Computed values

crystal & symmetry & system & method & remark & result & measured \\
\hline
Sb3GaSe4Te2 & - & neutral Sb-on-Te antisite (site 2 of 2) in a sheet, 20-atom cell & DFT (r2SCAN) & doubtful & work function 5.00 eV & - \\
(10-10) hexagonal iron monotelluride surface & P6_3/mmc & 14.3-Å-thick slab & DFT-LDA & - & total magnetic moment per atom 1.07 μB per atom & - \\
Ge2NBr & Pmn2_1 & two-dimensional (2D) nanosheet, 1-layer slab & DFT (r2SCAN) & doubtful: it includes the strain energy of another functional's geometry & E_form -0.02 eV atom⁻¹ & - \\
SnZnTe2 & R3m & - & rev-vdW-DF2 & - & unit-cell parameter a 4.291 angstrom; c-axis lattice parameter 24.90 angstrom; crystallographic density Dx 5.511 g/cm3; average distance from each atom to its closest neighbor 2.727 angstrom; mean spacing of neighbouring layers 8.300 angstrom & - \\
hafnium(IV) selenide (HfSe2) & - & two-dimensional (2D) nanosheet & DFT (PBE) & - & electron affinity 4.94 eV & - \\
YScIn2N4 & P2/m & - & DFT-LDA & - & GH 103.6 GPa; E_VRH 264.2 GPa; Poisson's ratio νH in the Hill approximation 0.276; longitudinal sound speed in the polycrystalline material 6.887 km/s; polycrystalline shear wave velocity 3.833 km/s; elastic Debye temperature θD 549.7 K & - \\
ordered Mg0.2Zn0.8O & I4/mmm & - & DFT (PBEsol) & - & computed width of the largest electronic gap close to EF 1.245 eV; computed gap between the highest occupied and lowest unoccupied levels 1.245 eV & Mg0.2Zn0.8O (alloy, wurtzite, P63mc): optical gap 3.75 eV (film, 300 K, nominal composition, Mg fraction 0.1725 by EDX, Tauc plot of absorption) \\
LuScY2O6 & Cm & - & DFT-LDA & - & effective mass of electrons 1.52 m_0 & - \\
niobium subcarbide (Nb2C) & P-3m1 & (11-20) surface plane, 6.2-Å-thick slab & DFT (PBEsol) & - & density of states within about 0.2 eV of the Fermi energy 0.854 states/eV per atom & - \\
Pd3Ni4Ge4Si & Fmm2 & In substituting for Pd (site 1 of 2), 1 in 6 & MACE-MPA-0 (machine-learned potential) & - & substitution energy E_sub 1.25 eV & - \\
Pt3PdSi4 & P2_1/m & - & DFT (PBEsol) & - & average nearest-neighbor distance around Pd (CN = 10) 2.663 angstrom & - \\
ordered Hf0.5Zr0.5O2 & Pc & point defect N_O (site 2 of 4), 12.5% N-doped & DFT (PBEsol) & - & total spin magnetic moment of the cell 1 μB; maximum spin magnetic moment on a single atom 0.430 μB & - \\
ScHfRu2 & P4/mmm & - & DFT (PBEsol) & doubtful: it includes the strain energy of another functional's geometry & E_form -0.69 eV atom⁻¹ & - \\
(100) LaIrGe3 surface & I4mm & 11.2-Å-thick slab & PBE+rVV10L & - & work function 4.04 eV & - \\
lithium gallium sulfide (LiGaS2) & Pmn2_1 & (100) surface plane, 9.5-Å-thick slab & DFT-LDA & - & ionization potential (IP) 6.17 eV & - \\
(0001) hexagonal cupric sulfide surface & - & 22.0-Å-thick slab & DFT (r2SCAN) & - & density of states within about 0.2 eV of the Fermi energy 0.249 states/eV per atom & - \\
AuAgTe4 & P2/c & point defect Pb_Ag, 1/4 substitution & DFT (PBEsol) & doubtful & substitution energy E_sub 0.00 eV & - \\
W3GeSi5 & Cm & point defect In_Si (site 5 of 5), 1/15 substitution & DFT (PBE) & - & density of states within about 0.4 eV of the Fermi energy 0.203 states/eV per atom & - \\
(110) rocksalt cadmium(II) oxide surface & - & 6.6-Å-thick slab & DFT (PBEsol) & - & density of states within about 0.2 eV of the Fermi energy 0.207 states/eV per atom & - \\
YSc3Cu4 & Im-3m & - & DFT (r2SCAN) & - & density of states within about 0.4 eV of the Fermi energy 0.668 states/eV per atom; GH 43.97 GPa; E_VRH 113.3 GPa; frequency of the highest optical mode at Γ in the computed cell 211.7 cm^-1; ΔE_mix vs. Pm-3m YCu and Pm-3m ScCu 24.68 meV per atom; Poisson's ratio νH in the Hill approximation 0.288 & - \\
InGa2N3 & P3m1 & point defect Cd_In (site 2 of 2), 1/6 substitution & DFT (PBEsol) & - & substitution energy E_sub 1.86 eV & - \\
Al2SiO5 & Cmcm & (001) surface, 13.6 Å film & PET-MAD-S 1.6+D3(BJ) (machine-learned potential) & - & E_surf 1.86 J m-2 & - \\
potassium lutetium tetrafluoride (KLuF4) & R-3m & (11-20) surface plane, 3.9-Å-thick slab & MACE-MPA-0 (machine-learned potential) & - & E_surf 0.30 J m-2 & - \\
Fe3Ag & Pm-3m & - & MACE-MPA-0 (machine-learned potential) & - & E_form 0.34 eV atom⁻¹ & - \\
BiSbP2O10 & P-1 & - & DFT (PBE) & doubtful & effective mass of electrons 1.15 m_0 & - \\
(100) HfPtGe2 surface & Pmn2_1 & 7.6-Å-thick slab & DFT (PBE) & - & work function 4.34 eV & - \\
CaCuP & P6_3/mmc & point defect Zn_Cu, 1/8 substitution & PW91 & doubtful & density of states within about 0.4 eV of the Fermi energy 0.231 states/eV per atom & - \\
β-Ge3N4 & P63/m & neutral N vacancy (site 2 of 2), 28-atom cell, N-rich & DFT (PBEsol) & doubtful & E_form 2.72 eV & - \\
(010) TiVSi4 surface & Amm2 & 5.2-Å-thick slab & DFT (PBEsol) & - & E_surf 2.15 J m-2 & - \\
ordered In0.5Ga0.5Se & P-3m1 & two-dimensional (2D) nanosheet, 4 layers thick & PBE+D3(BJ) & - & computed E_gap 0.74 eV & - \\
In2Al4PAs5 & P3m1 & point defect Si_Al (next to 2 Al, 3 As and 3 P), 1/12 substitution & DFT (PBEsol) & - & density of states within about 0.4 eV of the Fermi energy 0.330 states/eV per atom & - \\
Mo4SSe4Te3 & P3m1 & neutral Se-on-Te antisite (site 1 of 3), 48-atom cell, from the pure elements & optB88-vdW & doubtful: it includes the strain energy of another functional's geometry & E_form -0.85 eV & - \\